Simulation summary

trigonal titanium disulfide (TiS2) (P-3m1), P_S center, 1 out of 18 / GFN1-xTB (tight binding) (remark: doubtful: it relaxed to a cell whose proportions differ from the given one's by over 8%) / density of states within about 0.4 eV of the Fermi energy: 0.843 states/eV per atom
trigonal Ti3Co3Ge2Si (P3), Vac_Ge^× center (next to 3 Co and 6 Ti), 27-atom host supercell / AM05 / density of states within about 0.4 eV of the Fermi energy: 0.702 states/eV per atom
orthorhombic PtCu4 (Immm) / PBEsol / density of states within about 0.4 eV of the Fermi energy: 0.382 states/eV per atom
trigonal Hf2TiCN2 (P3m1), Si_C center, 1 out of 4 / PBEsol / density of states within about 0.4 eV of the Fermi energy: 0.294 states/eV per atom
rhombohedral Hf5Zr2N7 (R-3m), Pb_Hf center (site 2 of 3), doped with 20% lead / optB86b-vdW / density of states within about 0.4 eV of the Fermi energy: 0.216 states/eV per atom
hexagonal SrPtSb (P-6m2) / LDA+SOC / density of states within about 0.4 eV of the Fermi energy: 0.497 states/eV per atom
AuCu3Sn4 (C2/m), Cd substituting for Au, 1 in 4 / LDA / density of states within about 0.4 eV of the Fermi energy: 0.345 states/eV per atom
rhombohedral MoRe3S4Te4 (R3m), Cl_S center (next to 3 Re), 1 out of 8 / PBEsol / density of states within about 0.4 eV of the Fermi energy: 0.205 states/eV per atom
rhombohedral WSiC2 (R3m), Vac_C^× center (3-fold site), 28-atom host supercell / LAK / density of states within about 0.4 eV of the Fermi energy: 0.282 states/eV per atom
mäkinenite (nickel selenide), Vac_Se^× center, 30-atom host supercell / LAK / density of states within about 0.4 eV of the Fermi energy: 0.530 states/eV per atom
MoAlB MAB phase / rSCAN / density of states within about 0.4 eV of the Fermi energy: 0.205 states/eV per atom
orthorhombic hafnium digermanide (HfGe2) (Cmcm), Vac_Hf^× center, 30-atom host supercell / PBEsol / density of states within about 0.4 eV of the Fermi energy: 0.271 states/eV per atom
trigonal GeSi2C2Sn (P3m1), B_C center (next to 4 Si), 1 out of 8 / LAK / density of states within about 0.4 eV of the Fermi energy: 0.064 states/eV per atom
triclinic Hf2ZrTiN4 (P-1), S_N center (next to 3 Hf, 1 Ti and 2 Zr), 1 out of 16 / AM05 / density of states within about 0.4 eV of the Fermi energy: 0.369 states/eV per atom
orthorhombic Al2NP (C222), S_P center, biaxially strained by +0.8% in the ordered crystal's own (110) plane, 1 out of 8 / PBE / density of states within about 0.4 eV of the Fermi energy: 0.061 states/eV per atom
monoclinic Ni2AuCuSn4 (P2/m), Ga_Ni center (next to 2 Cu and 6 Sn), 1 out of 8 / r²SCAN / density of states within about 0.4 eV of the Fermi energy: 0.378 states/eV per atom
Fe6PtNi (Fm-3m), neutral Pt vacancy, 32-atom cell / PBE / density of states within about 0.4 eV of the Fermi energy: 1.173 states/eV per atom / electron spin polarization in an energy window around EF: -57.43 % / total spin moment per cell: 67.63 μ_B / largest atomic spin magnetic moment: 2.683 μ_B
monoclinic TiCrV2O8 (C2/m) / PBE (remark: doubtful) / density of states within about 0.4 eV of the Fermi energy: 0.359 states/eV per atom / electron spin polarization in an energy window around EF: 44.78 %
tetragonal KCu4Se3 (P4/mmm) / optB88-vdW / density of states within about 0.4 eV of the Fermi energy: 0.481 states/eV per atom
AuAg3In (R3m), Hg substituting for Au, under +1.5% of biaxial strain in the (0001) plane, 14.3% Hg / PBEsol / density of states within about 0.4 eV of the Fermi energy: 0.308 states/eV per atom
orthorhombic ordered TiSi0.75Ge0.25 (Fmmm), Ta_Ti center (site 2 of 2), 1 out of 16 / r²SCAN / density of states within about 0.4 eV of the Fermi energy: 0.560 states/eV per atom
orthorhombic Rh2CdPb3 (Fmm2) / SCAN / density of states within about 0.4 eV of the Fermi energy: 0.523 states/eV per atom
hexagonal LiZn3 (P63/mmc), Vac_Zn^× center, 24-atom host supercell / PBEsol (remark: doubtful) / density of states within about 0.4 eV of the Fermi energy: 0.256 states/eV per atom
monoclinic ordered Sn0.125Ge0.625Si0.25 (Cm) / PBE / density of states within about 0.4 eV of the Fermi energy: 0.039 states/eV per atom
cubic SrEuTi2O6 (Fm-3m) / PBE / density of states within about 0.4 eV of the Fermi energy: 0.474 states/eV per atom / electron spin polarization in an energy window around EF: 65.61 % / largest atomic spin magnetic moment: 6.591 μ_B
tetragonal NaAlSi (P4/nmm), Vac_Na^× center, 24-atom host supercell / rSCAN / density of states within about 0.4 eV of the Fermi energy: 0.182 states/eV per atom
rhombohedral SnHfGe2 (R3m), In_Hf center, 1 out of 7 / r²SCAN / density of states within about 0.4 eV of the Fermi energy: 0.232 states/eV per atom
orthorhombic Mo2VReS8 (Pmm2), Va_Mo^× center (site 2 of 2), 24-atom host supercell / SCAN (remark: doubtful) / density of states within about 0.4 eV of the Fermi energy: 0.392 states/eV per atom
CuZnO2 (P3m1), Cl substituting for O (site 2 of 6), 1 in 18 / r²SCAN / density of states within about 0.4 eV of the Fermi energy: 0.605 states/eV per atom
cubic ordered CdSe0.75S0.25 (Pm-3m), Vac_Se^× center, 32-atom host supercell / RPBE+D3 (remark: doubtful: the average over energy may be far from the value at the Fermi level itself, and can even change the other way) / density of states within about 0.4 eV of the Fermi energy: 0.122 states/eV per atom
tetragonal Mg4PbP2As2 (P4/mmm), Mg_Pb^× center, 36-atom host supercell / PBEsol (remark: doubtful) / density of states within about 0.4 eV of the Fermi energy: 0.495 states/eV per atom
cubic tellurium (Te) (Pm-3m), Vac_Te^× center, 32-atom host supercell / PBE / density of states within about 0.4 eV of the Fermi energy: 0.595 states/eV per atom